DFT results

## gaseous Fe(CO)2, name: dicarbonyliron
B2GP-PLYP-D3(BJ)//ωB97X-D3(BJ) results
remark: this method's mean absolute error is over its lab check's limit; spin-contaminated
adiabatic ionization energy: 6.83 eV

## gaseous GaMeBr2, name: dibromo(methyl)gallium
B2GP-PLYP-D3(BJ)//ωB97X-D3(BJ) results
remark: not checked against measurements
adiabatic ionization energy: 9.79 eV
electron affinity (adiabatic): 1.23 eV
vertical electron detachment energy of the anion: 2.37 eV

## gaseous InMe2(NCMe), name: (acetonitrile)dimethylindium
ωB97M-V//ωB97X-D3(BJ) results
remark: not checked against measurements
adiabatic ionization energy: 4.77 eV

## gaseous In(NHtBu), name: (tert-butylamido)indium
ωB97M-V//ωB97X-D3(BJ) results
remark: not checked against measurements
adiabatic ionization energy: 7.16 eV

## gaseous TeCl(NEtMe), name: chloro(ethylmethylamido)tellurium
B2GP-PLYP-D3(BJ)//ωB97X-D3(BJ) results
remark: not checked against measurements; the ion is at best metastable
adiabatic ionization energy: 7.70 eV

## gaseous GeMe2(Me-amd), name: (N,N'-dimethylacetamidinato)dimethylgermanium
ωB97M-V//ωB97X-D3(BJ) results
remark: not checked against measurements
adiabatic ionization energy: 4.28 eV

## gaseous CoCl(AsH3), name: (arsine)chlorocobalt
ωB97M-V//ωB97X-D3(BJ) results
remark: not checked against measurements
adiabatic ionization energy: 7.62 eV

## gaseous InCl(OSiH3), name: chloro(siloxo)indium
ωB97M-V//ωB97X-D3(BJ) results
remark: not checked against measurements
adiabatic ionization energy: 7.89 eV

## gaseous Ru(iPrCp)2, name: bis(isopropylcyclopentadienyl)ruthenium
B2GP-PLYP-D3(BJ)//ωB97X-D3(BJ) results
remark: not checked against measurements
adiabatic ionization energy: 7.02 eV

## gaseous MeSO3H, name: methanesulfonic acid
r²SCAN-D4//ωB97X-D3(BJ) results
adiabatic ionization energy: 10.51 eV

## gaseous AlEtCl, name: chloro(ethyl)aluminium
r²SCAN-D4//ωB97X-D3(BJ) results
adiabatic ionization energy: 6.97 eV

## gaseous Ga(CF3)3, name: tris(trifluoromethyl)gallium
PBE0-D3(BJ)//ωB97X-D3(BJ) results
remark: not checked against measurements
adiabatic ionization energy: 10.13 eV
vertical electron affinity EA_v: 1.44 eV
electron affinity (adiabatic): 2.22 eV
vertical electron detachment energy of the anion: 3.37 eV

## gaseous SiH(SMe2), name: (dimethyl sulfide)hydridosilicon
ωB97M-V//ωB97X-D3(BJ) results
remark: not checked against measurements
adiabatic ionization energy: 6.14 eV

## gaseous CuCl(OH), name: chloro(hydroxo)copper
CCSD(T)//ωB97X-D3(BJ) results
remark: not checked against measurements; a ground state's spin is unsure
adiabatic ionization energy: 11.10 eV

## gaseous SeEt2, name: diethylselenium
ωB97M-V//ωB97X-D3(BJ) results
remark: not checked against measurements
adiabatic ionization energy: 7.98 eV

## gaseous GeCl2(NHtBu), name: (tert-butylamido)dichlorogermanium
ωB97M-V//ωB97X-D3(BJ) results
remark: not checked against measurements
adiabatic ionization energy: 7.29 eV

## gaseous Mo(acac)2, name: bis(acetylacetonato)molybdenum
r²SCAN-D4//ωB97X-D3(BJ) results
remark: not checked against measurements
adiabatic ionization energy: 5.79 eV
vertical electron affinity EA_v: 0.69 eV

## gaseous PtF5, name: platinum pentafluoride
B2GP-PLYP-D3(BJ)//ωB97X-D3(BJ) results
remark: not checked against measurements
adiabatic ionization energy: 12.93 eV
vertical electron affinity EA_v: 5.44 eV
electron affinity (adiabatic): 5.74 eV
vertical electron detachment energy of the anion: 6.01 eV

## gaseous PCl3, name: phosphorus trichloride
r²SCAN-D4//ωB97X-D3(BJ) results
remark: not checked against measurements
adiabatic ionization energy: 9.51 eV
electron affinity (adiabatic): 1.47 eV
vertical electron detachment energy of the anion: 3.61 eV

## gaseous PCl(NEtMe), name: chloro(ethylmethylamido)phosphorus
ωB97M-V//ωB97X-D3(BJ) results
remark: not checked against measurements
adiabatic ionization energy: 6.46 eV

## gaseous SiH(PMe3), name: hydrido(trimethylphosphine)silicon
ωB97M-V//ωB97X-D3(BJ) results
remark: not checked against measurements
adiabatic ionization energy: 6.10 eV

## gaseous BEtCl2, name: dichloro(ethyl)borane
r²SCAN-D4//ωB97X-D3(BJ) results
adiabatic ionization energy: 9.97 eV

## gaseous BCl2(NHtBu), name: (tert-butylamino)dichloroborane
ωB97M-V//ωB97X-D3(BJ) results
remark: not checked against measurements
adiabatic ionization energy: 9.33 eV

## gaseous CF3, name: trifluoromethyl radical
CCSD(T)//ωB97X-D3(BJ) results
adiabatic ionization energy: 9.04 eV
electron affinity (adiabatic): 1.77 eV

## gaseous GaI, name: gallium monoiodide
B2GP-PLYP-D3(BJ)//ωB97X-D3(BJ) results
remark: not checked against measurements; the ion may have a lower form
adiabatic ionization energy: 9.02 eV

## gaseous GeHI3, name: triiodogermane
r²SCAN-D4//ωB97X-D3(BJ) results
remark: not checked against measurements
ionization energy (adiabatic, cation rearranged): 9.01 eV
electron affinity (adiabatic): 2.32 eV

## gaseous C7H7 (SMILES Cc1[c]cccc1)
ωB97M-V//ωB97X-D3(BJ) results
remark: not checked against measurements
adiabatic ionization energy: 7.83 eV

## gaseous BN, name: boron mononitride
ωB97M-V//ωB97X-D3(BJ) results
adiabatic ionization energy: 11.12 eV
electron affinity (adiabatic): 2.93 eV

## gaseous SiFBrI, name: bromofluoroiodosilyl radical
PBE0-D3(BJ)//ωB97X-D3(BJ) results
adiabatic ionization energy: 7.81 eV

## gaseous Ti(SiH3)4, name: tetrakis(silyl)titanium
CCSD(T)//ωB97X-D3(BJ) results
remark: not checked against measurements
ionization energy (adiabatic, cation rearranged): 5.44 eV
vertical electron affinity EA_v: 2.57 eV
electron affinity (adiabatic): 2.93 eV
vertical electron detachment energy of the anion: 3.17 eV

## gaseous GaHCl2, name: dichlorohydridogallium
CCSD(T)//ωB97X-D3(BJ) results
remark: not checked against measurements
adiabatic ionization energy: 11.05 eV
vertical electron affinity EA_v: 0.13 eV
electron affinity (adiabatic): 1.24 eV
vertical electron detachment energy of the anion: 2.47 eV

## gaseous MoCl2I, name: dichloroiodomolybdenum
B2GP-PLYP-D3(BJ)//ωB97X-D3(BJ) results
remark: not checked against measurements
adiabatic ionization energy: 8.49 eV
electron affinity (adiabatic): 2.55 eV